Calculated properties

Task: estimate the PBEsol result for tetragonal Cs<sub>2</sub>LaReN<sub>4</sub> (space group I-4).
Answer: direction-averaged hole mass m<sub>h</sub> (harmonic mean) 1.004 m_e